Simulation summary

| crystal | space group | system | functional | result |
|---|---|---|---|---|
| Rh₅Sb₅Ta₄ | I4̄, tetragonal | at 300 K | DFT (r2SCAN) | lattice thermal conductivity κ_L in the a direction 12 W/(m·K); κ_lat (b axis) 12 W/(m·K); κ_L along c 12 W/(m·K) |
| In₂O₅Sn | Cmcm, orthorhombic | at 300 K | DFT (r2SCAN) | phonon thermal conductivity (κ_ph) 8.4 W/(m·K); lattice thermal conductivity without isotope scattering 8.4 W/(m·K); lattice thermal conductivity κ_L for 100 nm grains 5.3 W/(m·K); phononic thermal diffusivity 3.7 mm²/s; C_V per unit volume 2.29 MJ/(m³ K); anharmonic linewidth/frequency (heat-capacity-weighted, %) 2.6 |